r2SCAN predicts that cubic Ir1 P1 S1 [P2_13, #198] (+3.6% uniaxial strain along [001], other dimensions held) has a lowest optical phonon frequency at Γ (imaginary shown as negative) of 131.0 cm-1.

HSE06 predicts that monoclinic Ca1 P1 Zn1 [C2/m, #12] (+3% uniaxial strain along [010]) has a lowest optical phonon frequency at Γ (imaginary shown as negative) of 122.4 cm-1.

PBEsol predicts that monoclinic Ge4 S4 Se1 Sn2 Te1 [Cm, #8] (-0.5% biaxial strain in the (001) plane) has a lowest optical phonon frequency at Γ (imaginary shown as negative) of 39.18 cm-1.

PET-MAD-S 1.6 (machine-learned potential) predicts that tetragonal Cs1 Mg2 Rb1 Sb2 [P4mm, #99] has a lowest optical phonon frequency at Γ (imaginary shown as negative) of 57.56 cm-1, an average κL at 300 K of 2.077 W/m·K, a lattice thermal conductivity κ⊥ (normal to c) at 300 K of 2.738 W/m·K, a c-axis lattice thermal conductivity at 300 K of 0.754 W/m·K and a mean κ_lat of the monoisotopic crystal at T = 300 K of 2.102 W/m·K.

r2SCAN predicts that cubic Mn1 O1 Zr3 [Pm-3m, #221] (-2% uniaxial strain along [110]) has a lowest optical phonon frequency at Γ (imaginary shown as negative) of 141.1 cm-1.

PBEsol predicts that tetragonal Co1 Mn2 Zn1 [P4mm, #99] (-1.5% biaxial strain in the (100) plane) (remark: doubtful) has a lowest optical phonon frequency at Γ (imaginary shown as negative) of 165.1 cm-1.

r2SCAN predicts that Ca2Al2S5 [Ima2] has a lowest optical phonon frequency at Γ (imaginary shown as negative) of 38.28 cm-1, an orientationally averaged electronic relative permittivity εr,∞ of 5.117 and a long-wavelength refractive index n∞ averaged over polarisation directions of 2.262.

r2SCAN gives trigonal Bi2 S6 Sr1 [P-31m, #162] (+2% uniaxial strain along [1-100]) a lowest optical phonon frequency at Γ (imaginary shown as negative) of 30.35 cm-1.